Simulation summary

At the r²SCAN level, VFeCo (space group I4mm) shows a wavelength (dip in reflectance) of 530 nm and a reflectance (dip in reflectance) of 51 %. According to r²SCAN, Y₅SiS₅ (space group No. 12) has a wavelength (dip in reflectance) of 470 nm and a reflectance (dip in reflectance) of 19 %.